When a neutral Ge vacancy in Cu2ZnGeS2Te2 in Fmm2 (32-atom cell, from the pure elements) is calculated with WC (remark: doubtful: it includes the strain energy of another functional's geometry), the defect formation energy is 1.50 eV.

When the (010) facet of Zr4Ta2C5 in No. 12 (t_film = 9.7 Å) is calculated with MS0 (remark: doubtful: it includes the strain energy of another functional's geometry), the surface energy γ is 3.88 J/m^2.

We ran PBEsol on the (101) facet of Mg4Au5Al in No. 123 (t_film = 12.7 Å) and found that its surface energy γ is 1.24 J/m^2.

We ran PET-MAD-S 1.6 (machine-learned potential) on a neutral Se vacancy in Y8NSe3S3 in R-3m (30-atom cell, from the pure elements) and found that its defect formation energy is 4.00 eV.

We ran PBEsol on a neutral V_Mg center (next to 12 Mg) in Mg3Hf2 in No. 166 (35 atoms per supercell) and found that its density of states within about 0.4 eV of the Fermi energy is 0.641 states/eV per atom.

When Cu2HgSnSe2S2 in No. 42 is calculated with MACE-MPA-0 (machine-learned potential), the cell volume per atom is 23.7 Å3/atom.

When a P_Te center in Y5Te in No. 123 (1 out of 4) is calculated with PET-OMAD-S (machine-learned potential), the ΔE_sub is 0.17 eV.

We ran r²SCAN on the (100) surface of Sr2Pd2Ag in P4/mbm (18.5 Å film) and found that its mean nearest-neighbour (NN) spacing is 2.865 Å, its height difference between the highest and lowest nuclei in the film is 18.16 Å and its closest atom–atom distance is 2.665 Å.

When In2Ga2STe5 in Cm is calculated with optPBE-vdW, the density of states within about 0.2 eV of the Fermi energy is 0.060 states/eV per atom.

When Rh3Sn in P63/mmc is calculated with PBEsol, the density of states within about 0.4 eV of the Fermi energy is 0.886 states/eV per atom.

When a Lu_Y center (site 2 of 4) in Y4CuSn8 in No. 25 (1 out of 8) is calculated with PBEsol, the ΔE_sub is 0.41 eV.

We ran evGW0@r2SCAN on a Zr_Ti center in NiCr2TiO6 in No. 146 (1 out of 4) and found that its calculated maximum gap around the Fermi energy is 3.498 eV and its calculated electronic gap between occupied and empty levels is 3.498 eV.

When AcFBrI in No. 160 is calculated with rVV10, the c33 is 27.49 GPa, the c44 is 7.80 GPa and the VRH Poisson's ratio is 0.288.

When the (11-20) facet of YScAl2N4 in No. 160 (t_film = 7.8 Å) is calculated with HSE06, the surface energy γ is 2.22 J/m^2.

When a (001)-oriented slab of CoNi2 (thickness ≈ 10 Å) is calculated with HSE03, the net magnetization is 1.20 Bohr magnetons per atom.

We ran r²SCAN on a Ni_Zn center in La2FeZnC in No. 123 (1 out of 6) and found that its spin polarization near EF is -14.24 % and its maximum local spin moment is 1.584 μB.

We ran r²SCAN on Ti3Pd4Sb4 in No. 121 (remark: doubtful) and found that its directional harmonic mean hole mass ⟨1/mh*⟩⁻¹ is 0.795 m_e.

When the (001) surface of BaIn in Cmcm (8.2 Å film) is calculated with PBEsol, the surface energy γ is 0.53 J/m^2.

We ran HLE16 on Sc4SiGe3O14 in No. 1 and found that its directional harmonic mean hole mass ⟨1/mh*⟩⁻¹ is 2.619 m_e.

When the (100) facet of ordered PdGe0.5Si0.5 in No. 4 (t_film = 9.8 Å) is calculated with HSE06, the calculated energy gap is 0.00 eV.

We ran r2SCAN+D3(BJ) on an atomically thin sheet of HBiSe2O6 in No. 9 (2-layer-thick film) (remark: doubtful) and found that its E_vac − E_VBM is 6.13 eV.

We ran PBEsol on SrMg2V2O8 in No. 160 (remark: doubtful: the cell and its end members may not have kept one structure) and found that its enthalpy of mixing ΔH_mix from the R-3m end members Sr3V2O8 and Mg3V2O8 is 113.7 meV per atom.

When a neutral Al-on-Yb antisite (20-fold site) in YbCuAl2 in C2/m (36-atom cell) is calculated with HISS, the density of states within about 0.4 eV of the Fermi energy is 0.315 states/eV per atom.

When the (100) facet of CaNiSiGe2 in No. 107 (t_film = 4.2 Å) is calculated with PBEsol, the WF is 4.21 eV.

We ran r2SCAN-L on SrCu2Sn in R-3m (remark: doubtful: it includes the strain energy of another functional's geometry) and found that its formation energy from the elements is -0.26 eV per atom.

We ran MS-B86bl on MgAgSn in No. 216 (remark: doubtful: it includes the strain energy of another functional's geometry) and found that its formation energy from the elements is -0.23 eV per atom.

We ran HSE06 on a (100) film of Ni2InSn2 (about 9 Å thick ({100} on the underlying tetragonal axes), with Sb for the outermost Sn) and found that its WF is 4.44 eV.

When Cd substituting for Ca in CaGa2O4 in Fd-3m (1 in 4) is calculated with PBEsol, the calculated maximum gap around the Fermi energy is 2.485 eV and the calculated electronic gap between occupied and empty levels is 2.485 eV.

When Ir4AgCu in Amm2 is calculated with HSE06, the calculated energy gap is 0.00 eV.

We ran mTASK on KRbU2O6 in No. 225 and found that its maximum local spin moment is 1.155 μB.

When the (10-10) facet of Hf3Rh2PdAl3 in No. 189 (t_film = 18.5 Å) is calculated with PET-OMat-S (machine-learned potential), the surface energy γ is 1.85 J/m^2.

When a neutral Ga interstitial in Ga4NP2As in P3m1 (32-atom cell, from the pure elements) is calculated with r2SCAN+D3(BJ)-ATM (remark: doubtful: a reported test of magnetic order or of stability may not show what is said of it), the defect formation energy is 1.01 eV.